Computed values

RPBE + harmonic transition-state theory on rescaled r2SCAN geometries and vibrations predicts that $\mathrm{O_{i}}$ diffusion in tetragonal Ta$_{4}$N$_{5}$ in I4/m (along the fastest direction [001], p(O$_{2}$) = 1 bar, assuming a dilute solution and no compound formation) (remark: not checked against measurements) has a log10 permeability in atoms/(m·s) at 100 °C of -22.2, a log10 permeability in atoms/(m·s) at 400 °C of -4.5 and a log10 permeability in atoms/(m·s) at 800 °C of 3.8.
r2SCAN+rVV10 + harmonic transition-state theory on rescaled r2SCAN geometries and vibrations gives $\mathrm{O_{i}}$ diffusion in cubic NiSi$_{2}$ in Fm-3m (H$_{2}$O and H$_{2}$ partial pressures of 1 bar each, dilute-solution approximation, compound formation neglected) (remark: not checked against measurements) a log10 permeability in atoms/(m·s) at 100 °C of -8.3, a log10 permeability in atoms/(m·s) at 400 °C of 4.7 and a log10 permeability in atoms/(m·s) at 800 °C of 10.8.